Calculated properties

| crystal | symmetry | functional | result |
|---|---|---|---|
| MgGaF$_5$ | C2/c | an optimally tuned hybrid (PBE-based, with a spin-orbit correction) | theoretical excess of the least direct gap over the band gap, by the optimally tuned hybrid 0.00 eV |
| AgCuAl$_2$Te$_4$ | I$\bar{4}$ | an optimally tuned hybrid (PBE-based, with a spin-orbit correction) | theoretical excess of the least direct gap over the band gap, by the optimally tuned hybrid 0.00 eV |
| wolframite-type MgWO$_4$ | P2/c | an optimally tuned hybrid (PBE-based, with a spin-orbit correction) | theoretical excess of the least direct gap over the band gap, by the optimally tuned hybrid 0.06 eV |
| BaCu$_2$SnS$_4$ | P3$_1$21 | an optimally tuned hybrid (PBE-based, with a spin-orbit correction) | theoretical excess of the least direct gap over the band gap, by the optimally tuned hybrid 0.01 eV |
| CaNb$_2$O$_4$ | Pbcm | an optimally tuned hybrid (PBE-based, with a spin-orbit correction) | theoretical excess of the least direct gap over the band gap, by the optimally tuned hybrid 0.23 eV |
| Na$_3$PO$_4$ | Pmn2$_1$ | an optimally tuned hybrid (PBE-based) | theoretical excess of the least direct gap over the band gap, by the optimally tuned hybrid 0.02 eV; tuned share of exact exchange at short range 43.7 %; spread of the Wannier function that it's tuned on 3.04 Å² |
| Sr2HfO4 | P42/ncm | an optimally tuned hybrid (PBE-based, with a spin-orbit correction) | theoretical excess of the least direct gap over the band gap, by the optimally tuned hybrid 0.04 eV |
| antifluorite Mg$_2$Ge | Fm$\bar{3}$m | an optimally tuned hybrid (PBE-based, with a spin-orbit correction) | theoretical excess of the least direct gap over the band gap, by the optimally tuned hybrid 1.15 eV |
| 2H delafossite AgAlO$_2$ | - | an optimally tuned hybrid (PBE-based, with a spin-orbit correction) | theoretical excess of the least direct gap over the band gap, by the optimally tuned hybrid 1.16 eV |
| ordered Mg$_2$Ge$_{0.5}$Si$_{0.5}$ | R$\bar{3}$m | an optimally tuned hybrid (PBE-based, with a spin-orbit correction) | theoretical excess of the least direct gap over the band gap, by the optimally tuned hybrid 0.79 eV |
| ScSbS$_3$ | P2$_1$/m | an optimally tuned hybrid (PBE-based, with a spin-orbit correction) | theoretical excess of the least direct gap over the band gap, by the optimally tuned hybrid 0.38 eV |
| Al$_2$(CN$_2$)$_3$ | R$\bar{3}$c | an optimally tuned hybrid (PBE-based) | theoretical excess of the least direct gap over the band gap, by the optimally tuned hybrid 0.02 eV; tuned share of exact exchange at short range 32.3 %; spread of the Wannier function that it's tuned on 1.18 Å² |
| Na$_6$GaNb$_3$Si$_6$O$_{24}$ | P1 | an optimally tuned hybrid (PBE-based, with a spin-orbit correction) | theoretical excess of the least direct gap over the band gap, by the optimally tuned hybrid 0.02 eV |
| SrSiTeO$_6$ | P312 | an optimally tuned hybrid (PBE-based, with a spin-orbit correction) | theoretical excess of the least direct gap over the band gap, by the optimally tuned hybrid 0.17 eV |
| Li$_2$Mg$_3$Ti$_6$O$_{16}$ | P2$_1$ | an optimally tuned hybrid (PBE-based) | theoretical excess of the least direct gap over the band gap, by the optimally tuned hybrid 0.05 eV; tuned share of exact exchange at short range 21.9 %; spread of the Wannier function that it's tuned on 1.08 Å² |
| NaLuO$_2$ | R$\bar{3}$m | an optimally tuned hybrid (PBE-based, with a spin-orbit correction) | theoretical excess of the least direct gap over the band gap, by the optimally tuned hybrid 0.00 eV |